Computed values

Calculations on an In atom occupying a Mg lattice site (site 2 of 2) in Mg2ZnSn5O8 in Pmm2 (1 in every 4 substituted) with rVV10 (remark: doubtful: the moment doesn't fit the electron count, so bands are partly filled on this k-mesh) yield a M_tot per cell of 0.555 Bohr magnetons and a max. atomic spin moment ms of 0.043 Bohr magnetons.
Calculations on a S atom occupying a Br lattice site in HfVBr6 in P-31m (1 in every 18 substituted) with r2SCAN+D3(BJ) yield a M_tot per cell of 8.001 Bohr magnetons and a max. atomic spin moment ms of 2.551 Bohr magnetons.
With r2SCAN+D3(BJ), we obtain for a Se atom occupying a Br lattice site (site 3 of 3) in Sc2H2ClBr3 in P3m1 (1 in every 12 substituted) (remark: doubtful: the moment doesn't fit the electron count, so bands are partly filled on this k-mesh) a M_tot per cell of 0.888 Bohr magnetons and a max. atomic spin moment ms of 0.343 Bohr magnetons.
With r2SCAN+rVV10, we obtain for a Cr atom occupying a Ni lattice site in Ni2VPO7 in Cm (1 in every 6 substituted) a M_tot per cell of 14 Bohr magnetons and a max. atomic spin moment ms of 2.521 Bohr magnetons.
With DFT (r2SCAN), we obtain for an Y atom occupying a Nb lattice site in palmierite-type Ba3Nb2O8 in R-3m (1 in every 4 substituted) a M_tot per cell of 2 Bohr magnetons and a max. atomic spin moment ms of 0.494 Bohr magnetons.
With DFT (LDA), we obtain for a neutral missing Y atom (site 1 of 2) in Y2ScInN4 in C2/m (supercell of 32 atoms) (remark: doubtful: the moment doesn't fit the electron count, so bands are partly filled on this k-mesh) a M_tot per cell of 2.291 Bohr magnetons and a max. atomic spin moment ms of 0.339 Bohr magnetons.
With DFT (LDA), we obtain for a vanadium atom occupying a Pb lattice site in PbSe2 in I4/mcm (doped with 6.25% vanadium) (remark: doubtful: the moment doesn't fit the electron count, so bands are partly filled on this k-mesh) a M_tot per cell of 2 Bohr magnetons and a max. atomic spin moment ms of 1.869 Bohr magnetons.
With DFT (r2SCAN), we obtain for a Cu atom occupying a Mg lattice site in MgSc2SnO6 in R3 (1 in every 4 substituted) a M_tot per cell of 1 Bohr magnetons and a max. atomic spin moment ms of 0.683 Bohr magnetons.
With rev-vdW-DF2, we obtain for a Pb atom occupying an In lattice site (site 6 of 6) in In6Te2Se3S in P3m1 (1 in every 18 substituted) (remark: doubtful) a M_tot per cell of 0.232 Bohr magnetons and a max. atomic spin moment ms of 0.034 Bohr magnetons.
Calculations on a neutral missing Zn atom in Cr2ZnC in P6_3/mmc (supercell of 32 atoms) with BLYP (remark: doubtful) yield a M_tot per cell of 5.627 Bohr magnetons and a max. atomic spin moment ms of 0.625 Bohr magnetons.
Calculations on a Cu atom occupying a Ni lattice site in NbNi3Se4 in P-43m (1 in every 12 substituted) with DFT (r2SCAN) yield a M_tot per cell of 10.99 Bohr magnetons and a max. atomic spin moment ms of 0.805 Bohr magnetons.
Calculations on a Zr atom occupying a Sc lattice site in a sheet of ScSe2 (1 in every 12 substituted) with r2SCAN+D3(BJ) yield a M_tot per cell of 1 Bohr magnetons and a max. atomic spin moment ms of 0.356 Bohr magnetons.
With DFT (PBEsol), we obtain for a P atom occupying an O lattice site (4-fold site) in 6H-Ba4Ta2O9 in P6_3/m (1 in every 18 substituted) a M_tot per cell of 1 Bohr magnetons.
Calculations on a neutral missing P atom (site 1 of 4) in Ga3Al3P4As2 in P3m1 (supercell of 48 atoms) with r2SCAN+D3(BJ) (remark: doubtful: the moment doesn't fit the electron count, so bands are partly filled on this k-mesh) yield a M_tot per cell of 0.556 Bohr magnetons and a max. atomic spin moment ms of 0.046 Bohr magnetons.
Calculations on a Bi atom occupying a Se lattice site in Mg4SeTe3 in R3m (1 in every 4 substituted) with AM05 yield a M_tot per cell of 1 Bohr magnetons and a max. atomic spin moment ms of 0.530 Bohr magnetons.
With DFT (r2SCAN), we obtain for a Ta atom occupying a Zn lattice site in chalcopyrite ZnGeAs2 (1 in every 8 substituted) (remark: doubtful: the moment doesn't fit the electron count, so bands are partly filled on this k-mesh) a M_tot per cell of 1.594 Bohr magnetons and a max. atomic spin moment ms of 0.814 Bohr magnetons.
With r2SCAN+D3(BJ)-ATM, we obtain for a Sb atom occupying a Se lattice site (next to 4 La and 1 Se) in LaSe2 in C2/m (1 in every 16 substituted) a M_tot per cell of 1 Bohr magnetons and a max. atomic spin moment ms of 0.260 Bohr magnetons.
Calculations on a Pt atom occupying a Pd lattice site in L12 VPd3 (1 in every 24 substituted) with vdW-DF2 (remark: doubtful) yield a M_tot per cell of 10.23 Bohr magnetons.
Calculations on a Zn atom occupying an In lattice site (next to 3 P and 1 Sb) in In4P2AsSb in P3m1 (1 in every 16 substituted) with r2SCAN+D3(BJ)-ATM (remark: doubtful: the moment doesn't fit the electron count, so bands are partly filled on this k-mesh) yield a M_tot per cell of 0.556 Bohr magnetons and a max. atomic spin moment ms of 0.077 Bohr magnetons.
With DFT (r2SCAN), we obtain for a Si atom occupying a B lattice site (site 2 of 2) in CuB4O7 in Cmcm (1 in every 16 substituted) a M_tot per cell of 3 Bohr magnetons and a max. atomic spin moment ms of 0.600 Bohr magnetons.
Calculations on a W atom occupying a Sc lattice site in 2H-ScCuO2 (1 in every 8 substituted) with WC yield a M_tot per cell of 3 Bohr magnetons and a max. atomic spin moment ms of 2.070 Bohr magnetons.
With DFT (LDA), we obtain for a neutral missing Cd atom (site 3 of 3) in Cd3InAlO6 in R3m (supercell of 33 atoms) (remark: doubtful: the moment doesn't fit the electron count, so bands are partly filled on this k-mesh) a M_tot per cell of 1.756 Bohr magnetons and a max. atomic spin moment ms of 0.333 Bohr magnetons.
Calculations on a neutral In vacancy in Ba3InS4Cl in I4/mcm (36-atom cell) with r2SCAN+D4 yield a M_tot per cell of 1 Bohr magnetons and a max. atomic spin moment ms of 0.427 Bohr magnetons.
With hybrid DFT (HSE06), we obtain for a Br atom occupying a Ni lattice site (site 2 of 2) in BaNi4O8 in R-3m (1 in every 8 substituted) a M_tot per cell of 7 Bohr magnetons and a max. atomic spin moment ms of 1.758 Bohr magnetons.